First-principles data

monoclinic Ag5Au3CuSn2 (Cm) by r2SCAN+SOC (remark: doubtful: it includes the strain energy of another functional's geometry) → enthalpy of mixing ΔH_mix from the C2/m end members Au8CuSn2 and Ag8CuSn2 3.023 meV/atom
monoclinic AgAu7CuSn2 (Cm) by PET-OMat-S (machine-learned potential) (remark: doubtful: the cell and its end members may not have kept one structure) → enthalpy of mixing ΔH_mix from the C2/m end members Au8CuSn2 and Ag8CuSn2 -11.72 meV/atom